When BaMg2Ag2Ga2 (R-3m) is calculated with DFT-r2SCAN, the Ga 4p PDOS per atom integrated over occupied states is 3.2 and the Ga 4p-band center vs. EF (occupied states) is -1.73 eV.
We ran DFT-r2SCAN on CaBi6O4(AsO4)4 (P-1) and found that its Bi 6s PDOS per atom integrated over occupied states is 1.8, its DOS-weighted average of E − E_VBM over occupied Bi 6s states is -7.74 eV, its Bi 6p PDOS per atom integrated over occupied states is 1.3, its DOS-weighted average of E − E_VBM over occupied Bi 6p states is -3.37 eV, its As 4s PDOS per atom integrated over occupied states is 0.5 and its DOS-weighted average of E − E_VBM over occupied As 4s states is -8.28 eV.
We ran r²SCAN+rVV10 on La2MgCoTe (P4/mmm) and found that its Te 5s PDOS per atom integrated over occupied states is 1.7, its Te 5s-band center vs. EF (occupied states) is -12.01 eV, its Te 5p PDOS per atom integrated over occupied states is 4.6 and its Te 5p-band center vs. EF (occupied states) is -3.77 eV.
We ran r²SCAN+rVV10 on La6SeBr8 (R-3) and found that its La 5d PDOS per atom integrated over occupied states is 2.1, its La 5d-band center vs. EF (occupied states) is -3.16 eV, its La 4f PDOS per atom integrated over occupied states is 0.2, its La 4f-band center vs. EF (occupied states) is -2.12 eV, its Se 4p PDOS per atom integrated over occupied states is 4.2 and its Se 4p-band center vs. EF (occupied states) is -4.70 eV.